- an As vacancy with added H near the interface of Al2O3 on cation-terminated In0.5Ga0.5As(001), 2.0 Å into the In0.5Ga0.5As from interface 1, the upper cation-terminated (001) face of In0.5Ga0.5As against Al2O3: TASK (remark: one site in one model; a metastable level in HSE06; the passivant doesn't stay bonded at the defect; includes a wider rearrangement of the stack; its depth differs with its charge; the same calculation in HSE06 missed its lab check) thermodynamic charge transition level ε(+2/+1) referenced to the In0.5Ga0.5As valence band maximum 0.30 eV